compound; space group; system; theory; electron affinity χ [eV]
La₂HfVN₅ (010); Cmc2₁, orthorhombic; top layer N, then N, from the bulk band edges; HSE06; 4.14